the removal of N₂ from gaseous Fe(CO)₄(N₂) to leave Fe(CO)₄ was studied in B2GP-PLYP-D3(BJ)//ωB97X-D3(BJ) (remark: not checked against measurements; the double hybrid and the other functionals disagree; a ground state's spin is unsure; spin-contaminated), where its bond dissociation energy (BDE) at 0 K equals 1.94 eV.